Computed values

GAM predicts that Zn substituting for Mg (14-fold site) in Ca2Mg3Y (P4/mmm) (1 in 12) has a substitution energy of -0.05 eV.
HSE06 gives neutral copper on the sulfur site in Cu3VS2Te2 (Cmm2) (32-atom supercell) a calculated widest gap near the Fermi level of 0.864 eV, a calculated gap between filled and empty levels of 0.864 eV, a net spin moment of the cell of 1 μB and a largest spin moment on one atom of 1.192 μB.
HSE06 gives MnFe5 (P1) a calculated band gap of 0.00 eV.
MACE-MPA-0 (machine-learned potential) predicts that Zr5TaZn4 (P4/mmm) has a bulk modulus of 106 GPa.
GGA-PBEsol predicts that K3Cu3As2 (R-3m) has a calculated widest gap near the Fermi level of 1.166 eV and a calculated gap between filled and empty levels of 1.166 eV.
optPBE-vdW predicts that a neutral cobalt-site vacancy (11-fold site) in Hf2Co12Si7 (P-6) (42-atom supercell) (remark: doubtful: the moment doesn't fit the electron count, so bands are partly filled on this k-mesh) has a net spin moment of the cell of 1.601 μB and a largest spin moment on one atom of 0.243 μB.
GGA-PBEsol predicts that a (10-10) film of Zr3O (about 8 Å thick) has a work function of 3.16 eV.
r²SCAN gives a (10-10) film of GdPdAl (about 12 Å thick) a density of states within about 0.2 eV of the Fermi level of 0.672 states/eV per atom, a spin polarisation near the Fermi level of 15.37 % and a largest spin moment on one atom of 7.216 μB.
PET-MAD-S 1.6 (machine-learned potential) gives Ta3Mo2 (I4/mmm) an elastic constant C44 of 72.59 GPa, a Poisson's ratio (Hill average) of 0.304, a longitudinal speed of sound in a polycrystal of 4.436 km/s, a transverse speed of sound in a polycrystal of 2.355 km/s and an elastic Debye temperature of 304.2 K.
r2SCAN+D3(BJ)-ATM gives a neutral Se vacancy (site 3 of 9) in Hf5SSe9 (P3m1) (45-atom cell, from the pure elements) a formation energy of 4.11 eV.
MACE-MPA-0 (machine-learned potential) predicts that S substituting for N in InAl2NAs2 (Cm) (1 in 6) has a substitution energy of -0.38 eV.
PET-OMAD-S (machine-learned potential) gives the CuGe2As3(010) surface (Cc) (17.8 Å thin film) a surface energy of 0.63 J/m2.
HSE06 predicts that a (001)-oriented film of WMoIrAg (thickness t ≈ 10 Å (ordered-cell indices)) has a work function of 4.17 eV.
r²SCAN predicts that neutral oxygen at an interstitial site in NbWCo4 (P-3m1) (36-atom supercell) has a density of states within about 0.4 eV of the Fermi level of 1.274 states/eV per atom.
r²SCAN gives a neutral Ga vacancy in PdCuGaO4 (Imma) (28-atom cell) a mean outward shift of the defect site's first shell of neighbours of 0.152 Å and a largest shift of a host atom of 0.210 Å.
HSE06 gives SiO2 (P212121) a calculated widest gap near the Fermi level of 7.404 eV and a calculated gap between filled and empty levels of 7.404 eV. Measurements on SiO2 (amorphous) find a band gap of 8.9 eV (approximate).
PET-OMAD-S (machine-learned potential) gives Pb3ZnSTe3 (Amm2) a formation energy of -0.35 eV/atom.
EAM (force field) predicts that AgCu8 (R-3) has a bulk modulus of 143 GPa.
MACE-MPA-0 (machine-learned potential) predicts that the Pt2CuAl(100) surface (I4/mmm) (6.0 Å thin film) has a surface energy of 1.65 J/m2.
r2SCANh predicts that BeCdZn2S4 (R3m) has a calculated widest gap near the Fermi level of 2.904 eV and a calculated gap between filled and empty levels of 2.904 eV.
r2SCAN+rVV10 gives Sb substituting for P in In4NPAs2 (Pmm2) (1 in 4) (remark: doubtful: it includes the strain energy of another functional's geometry) a substitution energy of 0.47 eV.
HSE06 gives ordered CoSeBr0.75Cl0.25 (P1) (remark: doubtful: it includes the strain energy of another functional's geometry) an energy of mixing from CoSeBr and CoSeCl in the C2/m structure of 1.137 meV/atom.
r2SCAN+rVV10 predicts that a niobium dopant on a rhenium site in double perovskite Ba2CoReO6 (1 in every 4 substituted) (remark: not the ground state) has a net spin moment of the cell of 10 μB and a largest spin moment on one atom of 2.599 μB.
GGA-PBEsol predicts that the PtCu2Al(110) surface (F-43m) (4.2 Å thin film) has a surface energy of 1.65 J/m2.